DFT results

At the DFT-PBE level, the (010) surface plane of Zn4SSeTe2 (Cm) (8.3 Å film) shows an electron affinity of 3.6 eV. According to DFT (LDA), a freestanding sheet of Sb2SeTe2 (R3m) (3 layers) (remark: doubtful) has an electron affinity of 4.4 eV. According to DFT-PBEsol, the (100) surface plane of magnesium metasilicate (MgSiO3) (C2/m) (15.5 Å film) has an electron affinity of 3.3 eV. According to PBE0@PBE, a freestanding sheet of SnPtS4 (P2/m) (1 layer) has an electron affinity of 4.3 eV. According to PBE+D3(BJ), the (11-20) surface plane of ordered In0.5Ga0.5N (P3m1) (6.7 Å film) has an electron affinity of 4.3 eV. According to HSEsol, a freestanding sheet of Hf2TiS3Se3 (Cm) (2 layers) has an electron affinity of 5.2 eV. At the hybrid DFT (HSE06) level, a freestanding sheet of BiSbSeTe2 (R3m) (2 layers) (remark: doubtful) shows an electron affinity of 4.5 eV. According to WC, the (11-20) surface plane of ordered CdS0.5Se0.5 (R3m) (6.4 Å film) has an electron affinity of 4.3 eV.